DFT results

LiFeSe₂ in Cm by DFT-HSE06 -> calculated band gap 1.70 eV
FeBr2 in Pnnm by HSE06+D3 -> calculated band gap 3.58 eV
Y3InN4 in Cmmm by DFT-HSE06 -> calculated band gap 1.90 eV
BaAg₄ in I4/mmm by DFT-r2SCAN -> calculated band gap 0.00 eV
Fe₁₁Ni₉Si₁₂ in Amm2 by DFT-r2SCAN -> calculated band gap 0.00 eV
Sr₂YBiO₆ in Pn-3 by DD-RSH-CAM with spin-orbit coupling -> calculated band gap 5.44 eV
B2 strontium monoxide by DFT-HSE06 -> calculated band gap 4.33 eV; vs experimental value: SrO (Fm-3m): band gap 5.7 eV
MgNpRuO₆ in Pmmm by DFT-r2SCAN -> calculated band gap 0.82 eV
manganous fluoride (MnF₂) in P-31m by r²SCAN+U -> calculated band gap 3.44 eV; vs experimental value: MnF2 (rutile, P42/mnm): band gap 9.0 eV
NbVO₄F₂ in P-1 by r²SCAN+rVV10 -> calculated band gap 1.65 eV
In₃As₄Br₉ in R3m by DFT-HSE06 -> calculated band gap 1.69 eV
Cu29MgO24(AsO4)4 in P-1 by DFT-HSE06 -> calculated band gap 1.99 eV
KMgSb in P4/nmm by DD-r²SCANH with spin-orbit coupling -> calculated band gap 2.19 eV
Li₂Pb₂S₃ in C2/m by DFT-HSE06 -> calculated band gap 1.45 eV
Zn₂MoO₅ in Pnma by DFT-r2SCAN -> calculated band gap 2.86 eV
MgSc₂ZrO₆ in Ibca by DFT-HSE06 -> calculated band gap 5.28 eV